| Compound | Space group | Case | Theory | Remark | Result |
|---|---|---|---|---|---|
| tetragonal Fe$_9$Ga$_2$Ge | I4/mmm | - | WC | - | N(E) within ~0.4 eV of E$_F$ 0.946 states/eV per atom; spin polarization near the Fermi level -30.75 %; maximum atom-resolved spin moment 2.473 μ_B |
| tetragonal Ta$_3$W$_2$Cr$_3$N$_4$ | P4mm | ε$_{biax}$ = +2.4% in the (001) plane, all other strains zero | PBE | - | N(E) within ~0.4 eV of E$_F$ 0.428 states/eV per atom; strain energy 30.68 meV/atom; mean in-plane stress σ$_∥$ (positive = tensile) 17.02 GPa |
| trigonal V$_2$Pt$_3$SSe$_9$ | P3m1 | shear strain of +2.25% between the [0001] and [1$\bar{1}$00] directions | PBE+D3(BJ) | - | N(E) within ~0.4 eV of E$_F$ 0.476 states/eV per atom; spin polarization near the Fermi level 63.72 %; maximum atom-resolved spin moment 1.455 μ_B; strain energy 0.803 meV/atom; shear stress σ$_s$ 0.566 GPa |
| cubic dicobalt silicide (Co$_2$Si) | Fm$\bar{3}$m | ferromagnetic (001) planes stacked antiferromagnetically | r²SCAN | doubtful | N(E) within ~0.4 eV of E$_F$ 1.156 states/eV per atom |
| Mo3ReS4Se4 | Pm | (001) biaxial strain, ε_∥ = +2.4%, ε_⊥ = 0 | PBE | - | N(E) within ~0.4 eV of E$_F$ 0.287 states/eV per atom |
| trigonal Bi$_2$Se | P$\bar{3}$m1 | +1% biaxial strain parallel to (10$\bar{1}$0) | revPBE | doubtful | N(E) within ~0.4 eV of E$_F$ 0.467 states/eV per atom |
| orthorhombic Hf$_2$Zr$_3$Ti$_3$Si$_8$ | Pmm2 | at a pressure of 12 GPa | PBEsol | - | N(E) within ~0.4 eV of E$_F$ 0.508 states/eV per atom |
| spinel nickel cobalt sulfide | - | -3% axial strain in the [001] direction | PBEsol | - | N(E) within ~0.4 eV of E$_F$ 0.514 states/eV per atom; strain energy 6.879 meV/atom; uniaxial stress (tension positive) -4.979 GPa |
| CuFeSe2 | P-42m | +3% biaxial strain in the (001) plane | PBEsol | - | N(E) within ~0.4 eV of E$_F$ 0.411 states/eV per atom; maximum atom-resolved spin moment 2.887 μ_B; strain energy 7.750 meV/atom; mean in-plane stress σ$_∥$ (positive = tensile) 2.135 GPa |
| rubidium-intercalated graphite (RbC$_8$) | - | -2.25% uniaxial deformation along [010], cell otherwise fixed | r²SCAN | doubtful | N(E) within ~0.4 eV of E$_F$ 0.173 states/eV per atom |
| WMoN2 | Cm | - | r²SCAN | - | N(E) within ~0.4 eV of E$_F$ 0.374 states/eV per atom |
| trigonal Zr$_{10}$Al$_6$O | P$\bar{3}$1m | -1.2% biaxial strain parallel to (11$\bar{2}$0) | r²SCAN | - | N(E) within ~0.4 eV of E$_F$ 0.782 states/eV per atom |
| GaTa | Cmmm | - | PBEsol | - | N(E) within ~0.4 eV of E$_F$ 0.434 states/eV per atom |
| orthorhombic cobalt arsenide (CoAs) | Cmc2$_1$ | - | PBEsol | - | N(E) within ~0.4 eV of E$_F$ 0.638 states/eV per atom |
| monoclinic NbMoSe$_4$ | P2$_1$/m | - | PBE+D3(BJ) | - | N(E) within ~0.4 eV of E$_F$ 0.402 states/eV per atom |
| monoclinic Zr$_4$Ir$_7$Co | C2/m | - | RPBE | - | N(E) within ~0.4 eV of E$_F$ 0.997 states/eV per atom |
| MgCo6Ge6 | P6/mmm | +1% biaxial strain in the (10-10) plane, other dimensions held | PBE | - | N(E) within ~0.4 eV of E$_F$ 0.633 states/eV per atom; strain energy 3.359 meV/atom; mean in-plane stress σ$_∥$ (positive = tensile) 3.847 GPa |
| PtSTe | Cm | +3% uniaxial strain along [010] | PBEsol | - | N(E) within ~0.4 eV of E$_F$ 0.307 states/eV per atom; strain energy 6.882 meV/atom; uniaxial stress (tension positive) 3.437 GPa |
| Hf2Ti6CN3 | C2/m | -1.5% uniaxial strain along [100] | r²SCAN | - | N(E) within ~0.4 eV of E$_F$ 0.474 states/eV per atom; strain energy 1.909 meV/atom; uniaxial stress (tension positive) -3.122 GPa |
| monoclinic HfTa$_2$C$_3$ | C2/m | - | PBE | - | N(E) within ~0.4 eV of E$_F$ 0.281 states/eV per atom |
| KCoF3 | P4/mmm | +1.6% uniaxial strain along [110], other dimensions held | PBEsol | doubtful | N(E) within ~0.4 eV of E$_F$ 0.667 states/eV per atom |
| orthorhombic Hf$_2$Ni$_3$Si$_4$ | Cmce | - | PBEsol | - | N(E) within ~0.4 eV of E$_F$ 0.388 states/eV per atom |
| monoclinic MoReS$_2$Te$_2$ | Pm | at a pressure of 8 GPa | PBE+D3(BJ) | doubtful: the average over energy may be far from the value at the Fermi level itself, and can even change the other way | N(E) within ~0.4 eV of E$_F$ 0.240 states/eV per atom |
| orthorhombic Ni$_4$SiGe$_3$ | Pmn2$_1$ | +3% axial strain in the [001] direction | PBEsol | - | N(E) within ~0.4 eV of E$_F$ 0.325 states/eV per atom; uniaxial stress (tension positive) 2.558 GPa |